zinc-blende GaAs (F-43m), Ru on Ga's site, in its lowest form at each charge; DD-r²SCAN; relaxation volume for q = +1, E_F at the VBM: -2.5 Å^3; relaxation volume for q = +1, E_F at the CBM: 15.7 Å^3; dE_f/dε_∥ ((001) biaxial strain, tension positive, charge state +1, E_F = E_VBM): 13 meV/%; first derivative of the defect formation energy with respect to tensile strain, [110] uniaxial stress, q = +1, Fermi level pinned at the top of the valence band: 7 meV/%
alpha-quartz SiO₂ (#154), nearest-neighbor Sn_Si–C_O pair, lowest formation energy configuration for each q; DFT-HSE06 (remark: not checked against measurements); relaxation volume for q = -1, E_F at the VBM: 24.9 Å^3; relaxation volume for q = -1, E_F at the CBM: 8.1 Å^3
4H-SiC (#186), substitutional vanadium on the Si site complexed with substitutional F on the C site, lowest formation energy configuration for each q; DFT-r2SCAN (remark: not checked against measurements); relaxation volume for q = -1, E_F at the VBM: 9.9 Å^3; relaxation volume for q = -1, E_F at the CBM: 9.5 Å^3; dE_f/dε_∥ ((001) biaxial strain, tension positive, charge state -1, E_F = E_VBM): 4 meV/%; rate of change of the formation energy with uniaxial-stress tensile strain along [100], q = -1, Fermi energy at the valence band edge, lowest value over orientations: -39 meV/%; strain coefficient of the formation energy (tension positive) for uniaxial loading along [100] with free lateral relaxation, most positive over orientations, charge -1, Fermi level at E_V: 22 meV/%
polar orthorhombic HfO₂ (#29), nearest-neighbor Sc_Hf–N_O pair, lowest formation energy configuration for each q; DFT-HSE06 (remark: not checked against measurements); relaxation volume for q = +2, E_F at the VBM: 3.8 Å^3; relaxation volume for q = +2, E_F at the CBM: 6.6 Å^3; dE_f/dε_∥ ((001) biaxial strain, tension positive, charge state +2, E_F = E_VBM): -78 meV/%; first derivative of the defect formation energy with respect to tensile strain, [100] uniaxial stress, q = +2, Fermi level pinned at the top of the valence band: -4 meV/%
rutile SnO₂, nearest-neighbor Zn_Sn–Nb_Sn pair, lowest formation energy configuration for each q; HSEsol (remark: not checked against measurements); relaxation volume for q = +1, E_F at the VBM: 0.6 Å^3; relaxation volume for q = +1, E_F at the CBM: 9.2 Å^3
monoclinic ZrO2 (P21/c), Sc on Zr's site next to interstitial H, in its lowest form at each charge; DFT-r2SCAN (remark: not checked against measurements); relaxation volume of the defect with charge 0: -1.2 Å^3; strain derivative of the formation energy in charge state 0 under tensile biaxial strain in the (001) plane: -35 meV/%; dE_f/dε (uniaxial stress ∥ [100], tensile ε > 0, q = 0): -7 meV/%
diamond cubic Si (Fd-3m), Au on Si's site next to interstitial Na, in its lowest form at each charge; DFT-r2SCAN (remark: the spin is unsure); relaxation volume of the defect with charge 0: 16.3 Å^3; biaxial strain coefficient of the defect formation energy ((001) plane, tensile positive), lowest value over all orientations, charge state 0: -283 meV/%; (dE_f/dε_∥)_max over orientations, (001) biaxial strain, tension positive, q = 0: -46 meV/%; strain sensitivity of the defect formation energy under [110] uniaxial tensile stress, signed minimum over orientations (q = 0): -137 meV/%; strain sensitivity of the defect formation energy under [110] uniaxial tensile stress, signed maximum over orientations (q = 0): -22 meV/%
sapphire (Al₂O₃), nearest-neighbor Y_Al–La_Al pair, lowest formation energy configuration for each q; DFT-HSE06 (remark: not checked against measurements); relaxation volume of the defect with charge 0: 30.2 Å^3; strain derivative of the formation energy in charge state 0 under tensile biaxial strain in the (001) plane: -1034 meV/%; strain sensitivity of the defect formation energy under [100] uniaxial tensile stress, signed minimum over orientations (q = 0): -380 meV/%; strain sensitivity of the defect formation energy under [100] uniaxial tensile stress, signed maximum over orientations (q = 0): -346 meV/%